{"formula": "gas-phase reaction Sc(SiH3)Cl2 → ScCl2 + SiH3", "xc": "PBE0-D3(BJ)", "reactant Sc-Si distance to the leaving group [angstrom]": 2.713, "total Wiberg-Mayer bond order to the leaving ligand": 0.82, "reciprocal of the compliance constant of the bond that breaks [N/m]": 98, "net Bader charge on the leaving group in the reactant [e]": -0.53, "unrelaxed electronic dissociation energy [kJ mol⁻¹]": 234}